{"formula": "ordered Hf0.5Zr0.5O2", "sg": "Pc", "case": "Mg–Ta complex (Mg_Hf–Ta_Hf), polar orthorhombic phase, Hf and Zr in alternate (001) planes, charge -2, spin 1/2, about C1 symmetry, nucleus: Ta with 7 O at 2.01 to 2.31 Å, part of the defect and with the most spin", "xc": "r2SCAN on HSE06 geometries", "spin-up minus spin-down electron count in the atom's Voronoi cell [electrons]": 0.639}
{"formula": "Os2Al3", "sg": "I4/mmm", "case": "N at a vacancy of Os near Os on Al's site, replacing one 2a Al atom", "xc": "DFT (r2SCAN)", "remark": "not checked against measurements; it's magnetic in only some functionals", "formation energy referenced to interstitial N beside a vacancy on the 2an Al site [eV]": -1.06}